crystal & case & theory & remark & log10 of the ratio of the uptake rate on Cu(111) to that on HfO$_{2}$ at 150 °C & log10 of the ratio of the uptake rate on Cu(111) to that on HfO$_{2}$ at 250 °C & log10 of the ratio of the uptake rate on Cu(111) to that on HfO$_{2}$ at 350 °C \\
\hline
bare Cu(111) vs. a-HfO$_{2}$ (6.7 OH/nm²) & initial uptake of HfI4 after the inhibitor pyridine (100 Pa; a layer with a one-molecule gap in each cell wherever it stays), precursor at 10 Pa & transition-state theory on optB88-vdW//r²SCAN+rVV10 (no better than guessing on published processes) & r2SCAN+rVV10 missed its lab check on sticking probabilities; first steps on ideal surfaces, not a film's selectivity; one patch of a glass that a learned potential made; this approach missed its lab check on selectivity; uptake on Cu(111) may be too low; uptake on HfO2 may be too high & 0.0 & 0.0 & -0.8 \\